First-principles data

ordered HfSi0.5Ge0.5O4 (Cmmm), SL with (m, n) = (1, 1); GGA-PBEsol; density 7.718 g/cm³; mean distance to the nearest neighbour 1.871 Å; lattice constant a 6.414 Å; lattice constant b 6.555 Å; lattice constant c 5.994 Å; mean distance from Si to its 6 nearest neighbours 1.835 Å